The (101) surface plane of Co2CsS2 in I4/mmm, #139 (10.7 Å film) was studied in PBEsol+DMFT, where its largest lasting moment of a d shell in the paramagnet equals 1.535 μB, its largest instantaneous moment of a d shell equals 1.839 μB and its mass enhancement of the quasiparticles equals 3.449. Fe substituting for Nb in Nb3S4 in P6_3/m, #176 (1 in 12) was studied in PBEsol+DMFT, where its largest lasting moment of a d shell in the paramagnet equals 2.585 μB and its largest instantaneous moment of a d shell equals 2.808 μB. Al3Ni2 in I4/mmm, #139 was studied in PBEsol+DMFT, where its largest lasting moment of a d shell in the paramagnet equals 0.033 μB, its largest instantaneous moment of a d shell equals 0.928 μB and its mass enhancement of the quasiparticles equals 1.105. Within PBEsol+DMFT, BaO4Ru in P2_1/c, #14 is found to have a largest lasting moment of a d shell in the paramagnet of 1.279 μB and a largest instantaneous moment of a d shell of 1.954 μB.